Computed values

compound, symmetry, case, experimental value, method, result
PbH2GeO4, I-42d, P = 6 GPa, -, PBEsol, volume 11 Å³ per atom
GeSiC2, P63mc, on the lattice of TiSiC2, -, GLLB-SC, calculated band gap 3.1 eV
α-zinc phosphide, P42/nmc, -, band gap 1.5 eV, HSE06@PBE, calculated smallest direct gap 1.018 eV
PbSiN2, P3m1, -, -, HSE06@PBE, calculated band gap 1.4 eV
Zr2MoN3, P-3m1, -, -, WC, energy of formation -1.6 eV per atom
Rb2CrSi3O9, P1, -, -, PBE+U, energy of formation -2.8 eV per atom
In5AlAs6, Cm, -, -, r2SCAN, density 5.296 g/cm³; mean distance to the nearest neighbour 2.579 Å; lattice constant a 18.57 Å; lattice constant b 4.268 Å; lattice constant c 8.540 Å; β of the conventional cell 103.3 °
SnMgO2, -, "sheet, +1% in-plane biaxial strain", -, PBE, "energy relative to the unstrained cell 0.502 meV/atom; mean in-plane stress, positive in tension 0.867 N/m"
Ga2AlP3, P3m1, same cell size and shape as Ga2AlAs3, -, PET-OMAD-S+D3(BJ) (machine-learned potential), shear modulus (Hill average) 42.06 GPa; Young's modulus (Hill average) 98.79 GPa; elastic constant C11 113.3 GPa; elastic constant C12 23.02 GPa; elastic constant C13 15.60 GPa; elastic constant C33 120.3 GPa
Nb2FeCo3, P63/mmc, -, -, r2SCAN, density of states within about 0.4 eV of the Fermi level 1.118 states/eV per atom; spin polarisation near the Fermi level -7.61 %; largest spin moment on one atom 2.727 μB
Ti3MoN2, Imm2, +1.5% uniaxial strain along [010], -, PBEsol, volume 12 Å³ per atom
HfAl, P4/mmm, -, -, PBEsol, elastic constant C13 84.18 GPa; elastic constant C33 162.3 GPa; elastic constant C44 103.0 GPa; Poisson's ratio (Hill average) 0.262; longitudinal speed of sound in a polycrystal 4.679 km/s; transverse speed of sound in a polycrystal 2.658 km/s